Calculated properties

triclinic C8H12O4 (space group P-1, #2), at p = 6 GPa by r2SCAN+D3(BJ) (remark: without LO-TO splitting) => top zone-centre optical mode 3611 1/cm
tetragonal ordered Mg0.25Zn0.75Ni (space group P4/mmm, #123) by HSE (remark: without LO-TO splitting) => top zone-centre optical mode 325 1/cm
MnGeN2 (space group P63/mmc) by SevenNet-l3i5 (machine-learned potential) (remark: without LO-TO splitting) => top zone-centre optical mode 743 1/cm
ZrRuMnAl (space group F-43m) by MACE-MPA-0 (machine-learned potential) (remark: without LO-TO splitting) => top zone-centre optical mode 281 1/cm